formula	symmetry	system	theory	remark	result
LaF3(0001)	-	reaction La(dmae)2* + F* → La vacancy + LaF(dmae)2(g) (dmae = 2-dimethylaminoethoxide) at a top La atom (originally bonded to 9 F), 1.33 nm² cell	rev-vdW-DF2//r²SCAN+rVV10	not checked against measurements; a state may be metastable; crowded by its periodic images	desorption energy of the etch product 5.76 eV
Ga at the Σ13 (510)[001] STGB in bcc Mo	-	1 solute atom per 0.76 nm²	r2SCAN meta-GGA	only its sign was checked against measurements	Rice-Wang change in the work of separation per solute atom (negative if embrittling) (solute at its most stable site on either fracture surface) -1.17 eV; change in the work of separation per area (solute at its most stable site on either fracture surface) -0.25 J/m²
Si₀.₅Ge₀.₅(100)-2×1 with one Cl saturating the dangling bond of each dimer atom	-	etch step (*Si)SiCl3 + HCl(g) → *SiH + SiCl4(g) (HCl breaking the last Si-Si back bond; once the site has reacted with 2 HCl), reactant geometry at the Si center: r(Si-Cl) = 2.04, 2.04, 2.04 Å, r(Si-Si) = 2.38 Å, the 2.38 Å bond dissociates, in-plane cell area 1.22 nm²	r²SCAN+rVV10	includes the strain of a crowded layer; its k-points omit Γ, so the gap may be too wide; may include the relief of strain in an etched pit; one random arrangement of the alloy	calculated gap of the thin slab with its surface states (after the step, with any gaseous product gone) 1.66 eV
wurtzite-phase Al₀.₆₇Sc₀.₃₃N (0001) layer between two grounded Ti-terminated TiN (111) contacts	-	8 cation planes thick, zigzag ordering of the rarer cation, rock-salt TiN electrode strained to the film, abrupt single-domain, Ru substituted for all metal of the first electrode plane at the top interface, P oriented away from the top interface	RPBE on r²SCAN+rVV10 geometries	the same calculation in HSE06 missed its lab check; the electrode is strained by up to 5.6%; an electrode reconstructed	electron barrier (interface that the polarization points away from) 1.51 eV; electron barrier (interface that the polarization points toward) 1.48 eV; hole barrier (interface that the polarization points away from) 1.47 eV; hole barrier (interface that the polarization points toward) 1.50 eV
ligand redistribution Al(CH₃)₂Cl(g) + SiH(CH₃)₃(g) → AlH(CH₃)Cl(g) + Si(CH₃)₄(g)	-	-	transition-state theory with Eckart tunneling on CCSD(T)//ωB97X-D3(BJ)	not checked against measurements	log10 of the rate constant in cm³ molecule⁻¹ s⁻¹ (100 °C, high-pressure limit) -29.7; log10 of the rate constant in cm³ molecule⁻¹ s⁻¹ (200 °C, high-pressure limit) -26.7; log10 of the rate constant in cm³ molecule⁻¹ s⁻¹ (300 °C, high-pressure limit) -24.7; log10 of the rate constant in cm³ molecule⁻¹ s⁻¹ (400 °C, high-pressure limit) -23.3
a-In–Ga–Zn–O with cation ratio In:Ga:Zn = 1:4:1	-	Ga atom (with a share of the trapped electrons; neighbours O at 1.87, 1.89 and 1.90 Å; nearest metal Ga at 2.59 Å; 1.54 Å from the defect) at an O vacancy (charge 0; the missing O was bonded to 2 Ga and 1 Zn; nearest metals Ga at 1.5 Å, Ga at 1.6 Å, Zn at 2.2 Å, Zn at 3.6 Å and Zn at 3.6 Å)	r2SCAN meta-GGA	not checked against measurements; a learned potential made the glass; with the core hole its sign may differ	initial-state Ga 1s binding-energy shift (relative to its element's mean in the defect-free film) 0.14 eV; initial-state Ga 1s binding-energy shift (relative to the same atom without the defect) 0.34 eV
ligand redistribution GeH₄(g) + BCl₃(g) → GeH₃Cl(g) + BHCl₂(g)	-	-	transition-state theory with Eckart tunneling on ωB97M-V//ωB97X-D3(BJ)	not checked against measurements	log10 of the reaction probability per collision (100 °C, high-pressure limit) -18.6; log10 of the reaction probability per collision (200 °C, high-pressure limit) -15.4; log10 of the reaction probability per collision (300 °C, high-pressure limit) -13.3; log10 of the reaction probability per collision (400 °C, high-pressure limit) -11.8
amorphous In-Zn oxide (In:Zn = 5:1)	-	In atom (bonded to 5 O; 3.80 Å from the defect) at an O vacancy (charge +2; the missing O was bonded to 3 In; nearest metals In at 2.2 Å, In at 2.4 Å, In at 2.7 Å, Zn at 2.9 Å and In at 3.4 Å)	LAK on r²SCAN geometries	such values missed their lab check, which had only other elements; a learned potential made the glass	quadrupole coupling C_Q of ¹¹⁵In 118 MHz
monoclinic zirconium dioxide	-	Hf–O complex (Hf_Zr–Oᵢ), q = -2	r2SCAN meta-GGA	such values missed their lab check, which had only other elements	initial-state Zr 3d binding-energy shift from the perfect crystal (one atom 2.1 Å from the defect's centre) -0.23 eV; initial-state Zr 3d binding-energy shift from the perfect crystal (one atom 2.3 Å from the defect's centre) -0.50 eV; initial-state Zr 3d binding-energy shift from the perfect crystal (one atom 3.7 Å from the defect's centre) -0.38 eV
the aqueous cleavage of the Ge-Si bond of GeH2(SiH3)-SiH3 (a cluster model of SiGe) by water	-	no further explicit waters, etchant at 1 mol/L, direct path with no adduct	ωB97M-V/SMD//B3LYP-D4	this method missed its lab check; the change with temperature is unreliable; ωB97M-V's barriers for Ge and SiGe are far above those from measured etch rates	Gibbs energy barrier at 80 °C (largest rise from the reactants or any minimum reached first) 219.2 kJ/mol; log10 of the Eyring rate per bond in s⁻¹ (80 °C, in pure water) -19.6; Gibbs energy barrier at 160 °C (largest rise from the reactants or any minimum reached first) 225.8 kJ/mol; log10 of the Eyring rate per bond in s⁻¹ (160 °C, in pure water) -14.3
protonolysis reaction GeH₄(g) + CH₃CH(CH₃)OH(g) → GeH₃OCH(CH₃)₂(g) + H₂(g)	-	-	CCSD(T)//ωB97X-D3(BJ)	-	reaction enthalpy at 298 K -13.9 kJ/mol
zinc-blende gallium arsenide	-	O–S complex (O_As–S_As), charge +1, spin 1/2, about Cs symmetry, nucleus: As with 4 Ga at 2.44 to 2.48 Å, 2.48 Å from the atom with the most spin, mean of 2 alike	r²SCAN on HSE06 geometries	this charge is never the stable one	quadrupole coupling eQVzz/h of ⁷⁵As 28.7 MHz; net spin on the atom (in its Voronoi cell) 0.086 electrons
Ca_i in amorphous LaAlO₃	-	charge state q = +2, arithmetic mean over cells	r2SCAN meta-GGA	not checked against measurements; a learned potential made the glass	barrier to migrate 10 Å from its lowest site 3.22 eV
ZnO in the P63mc structure containing 5.9×10²⁰ iodine impurities per cubic centimeter on 1.39% of the oxygen lattice positions	-	neutral dopants on a regular lattice, r2SCAN cell of the dopant-free crystal, SOC off	r2SCAN meta-GGA	the same calculation in HSE06 missed its lab check	rise of the absorption edge (undoped host with as many electrons in rigid bands) 0.956 eV; optical effective mass (undoped host with as many electrons in rigid bands) 0.395 m_e; unscreened plasma energy (undoped host with as many electrons in rigid bands) 1.43 eV
transition state of the gas-phase ligand exchange Cu(dmap)2 + SiH2I2 → Cu(dmap)I + SiH2IOCH(CH2N(CH3)2)(CH3)	-	doublet path; dmap: 1-dimethylamino-2-propoxide	ωB97X-D3(BJ)	-	Cu-O distance (breaking bond) 2.06 Å; Cu-O Mayer bond order (breaking bond) 0.65; Si-I distance (breaking bond) 2.73 Å; Si-I Mayer bond order (breaking bond) 0.69; Cu-I distance (forming bond) 2.67 Å; Cu-I Mayer bond order (forming bond) 0.51
bare Cu(111)	-	intact adsorbed SF4, coverage 1.14 per nm²	r²SCAN on r²SCAN+rVV10 geometries	-	work function with the adsorbate 4.96 eV
RuAl(110)/SiO₂(0001) coincidence interface (α-quartz, O-terminated), Mn on Al site	-	one solute atom per 1.26 nm², with SiO₂ strained 1.1% and -1% to fit a 10:6 surface-cell match at 0° rotation	RPBE	the same calculation in r2SCAN missed its lab check; an idealized interface, with no sites tried inside the SiO2; the partner has distorted; the host has moments that may be an artifact; the interface was relaxed in a higher electronic state; the conductor would break within itself first; the fracture surfaces are metastable; the bare oxygen-rich face may have a lower form	Rice-Wang change in the work of separation per solute atom (negative if embrittling) (solute on the RuAl fracture surface) -0.37 eV
amorphous Hf2Si2O5N2	-	reaction Si-O + NH3 → Si-NH2 + H-O of one molecule with one Si-O bond, at one 1.6 Å bond picked as typical, with the attacked Si bonded to 2 O and 2 N, and the leaving O to 1 Si and 2 Hf at angles of 94° and 154° to the bond	rev-vdW-DF2 on r²SCAN+rVV10 geometries	not checked against measurements; a learned potential made the glass; other bonds change too; the search is unsure in glasses with a metal	energy of the molecule beside the bond before it reacts (relative to the free gas and the empty glass) 0.45 eV
polar orthorhombic hafnia	Pca2₁	Al–H complex (Al_Hf–Hᵢ), charge +1, spin 1/2, about C1 symmetry, nucleus: H with 1 O at 0.98 Å and 1 Hf at 2.45 Å, part of the defect, 3.33 Å from the atom with the most spin	HSE06 hybrid DFT	a lower, rearranged state exists; the electron may be partly the host's own	isotropic ¹H hyperfine coupling a 0.29 MHz; axial ¹H hyperfine coupling b (A∥ = a + 2b) 1.94 MHz; net spin on the atom (in its Voronoi cell) 0.002 electrons
tungsten	Im3̄m	ordered substitutional alloy with Y occupying 1/16 of the W sites, W₁₅Y cell in Pm-3m, no net charge, uniaxial-stress tension in [100], other stress components zero	RPBE	-	true tensile stress (at 1% tensile strain) 3.31 GPa; true tensile stress (at 2.5% tensile strain) 7.96 GPa; true tensile stress (at 5% tensile strain) 14.6 GPa; true tensile stress (at 7.5% tensile strain) 19.3 GPa; true tensile stress (at 10% tensile strain) 22.3 GPa; true tensile stress (at 12.5% tensile strain) 23.8 GPa
bare InAs(111)B-(2×2)	-	reaction InCl(g) → InCl* (adsorption of a growth species), A = 1.92 nm² per surface cell	RPBE//r²SCAN+rVV10	not checked against measurements	adsorption energy (negative if bound) 0.07 eV
Ir(cyclo[CH2CH2CHCHCH2CHCHCH])(MeCp) adsorbed on Ir(100)	-	-	r²SCAN+rVV10//rev-vdW-DF2	the same calculation in rev-vdW-DF2 missed its lab check; an adsorbate's ring lies on the surface, and has nearly left its metal; close to its periodic image, so may depend on the cell's size	formation energy (against Ir(s), CH4(g) and H2(g)) 11.34 eV
α-gallium nitride	-	La replacing Ga (La_Ga), charge state +1, 1 unpaired electron, free-carrier scattering neglected, defect concentration 1 × 10²⁰ cm⁻³, T = 300 K, RTA	r²SCAN + T-matrix and Boltzmann transport	this method missed its lab check on dopants that give free carriers; the defect's scattering is probably a little low; leaves out scattering by the defect's spin or reorientation; rough, as its electronic state depends on the k-points; sensitive to a small gap between the defect's levels	phonon frequency (below which 50% of the heat is carried) 4.1 THz; phonon mean free path (below which 50% of the heat is carried) 110 nm
gaseous SnMe2(NMe2)	-	name: (dimethylamido)dimethyltin	G0W0@ωB97X-D3(BJ)//ωB97X-D3(BJ)	not checked against measurements	binding energy of occupied level 1 (counted from the highest, with levels of like energy grouped) 7.0 eV; binding energy of occupied level 2 (counted from the highest, with levels of like energy grouped) 8.0 eV; binding energy of occupied level 3 (counted from the highest, with levels of like energy grouped) 8.9 eV; binding energy of occupied level 4 (counted from the highest, with levels of like energy grouped) 9.9 eV; binding energy of occupied level 5 (counted from the highest, with levels of like energy grouped) 10.3 eV; binding energy of occupied level 6 (counted from the highest, with levels of like energy grouped) 10.7 eV